Calculated properties

SCAN gives PbHg2BeS4 (space group P-42m, No. 111) a hole mass (harmonic mean over directions) of 0.612 m_e and a median energy of the optical transitions of 4.462 eV.

GGA-PBEsol predicts that IrBaSbO6 (space group P312, No. 149) has a net moment of 0.22 μB per atom.

r²SCAN+D3(BJ) predicts that a neutral Te antisite on the Cl site in SbTeCl (space group P3m1, No. 156) (27-atom host supercell, chemical potentials taken from the elemental phases) (remark: doubtful) has a defect formation energy of 1.74 eV.

r²SCAN gives TiLiTe2 (space group P-3m1, No. 164) a lattice constant a of 4.001 Å, a lattice constant c of 6.900 Å, a density of 5.382 g/cm³, a mean distance to the nearest neighbour of 2.858 Å and a shortest distance between two atoms of 2.833 Å.

MS0 predicts that HfTeH2 (space group R3m) has a volume of 13.5 Å³ per atom.

evGW0@r²SCAN gives MgCdPbHgSe4 (space group I-4) a calculated band gap of 2.06 eV.

r²SCAN+SOC gives a neutral Ga-on-In antisite in InGaAs2 (space group P-4m2) (32-atom cell, from the pure elements) a defect formation energy of -0.12 eV.

GGA-PBEsol gives the (001) face of CuAgF3 (space group Pnma, No. 62) (11.0 Å thick film) a work function of 6.36 eV.

r²SCAN predicts that Sc2O (space group I4_1/amd, No. 141) has a lattice constant a of 4.370 Å, a lattice constant c of 9.744 Å, a density of 3.781 g/cm³, a mean distance to the nearest neighbour of 2.192 Å and a shortest distance between two atoms of 2.192 Å.

GGA-PBEsol gives the (10-10) face of In2Mg3Ca3 (space group P-62m, No. 189) (20.8 Å thick film) a surface energy of 0.86 J/m².

r²SCAN gives substitutional N on the O site (site 3 of 4) in ZnMg5O6 (space group Pmmm, No. 47) (sublattice concentration 1/24) a lattice constant a of 2.985 Å, a lattice constant b of 4.200 Å, a lattice constant c of 8.948 Å, a mean distance from the doped site to its 6 nearest neighbours of 2.105 Å and a change in volume per atom of 0.256 %.

r²SCAN predicts that substitutional Sn on the In site in InPd2Ti2Sb (space group Fdd2, No. 43) (sublattice concentration 1/4) has a lattice constant a of 8.715 Å, a lattice constant b of 8.720 Å, a lattice constant c of 12.40 Å, a mean distance from the doped site to its 10 nearest neighbours of 2.923 Å and a change in volume per atom of 0.064 %.